Calculated properties

Formula, Space group, Functional, VRH shear modulus G [GPa], Young's modulus (Voigt–Reuss–Hill average) [GPa], Elastic stiffness c11 [GPa], Elastic stiffness c12 [GPa], Elastic stiffness c13 [GPa], Elastic stiffness c33 [GPa]
tantalum niobium nitride (Ta2Nb5N7), P-6m2, MACE-MPA-0 (machine-learned potential), 174.2, 457.1, 661.0, 277.5, 244.5, 798.3